La4Al2O [#139] by HSE => calculated band gap Eg 0.00 eV
SiSTe [#166] by r²SCAN+D3(BJ) => calculated band gap Eg 0.00 eV
TaGa2Al [I-4m2] by SCAN+rVV10 => calculated band gap Eg 0.00 eV
CrAl2 [#191] by HSE => calculated band gap Eg 0.00 eV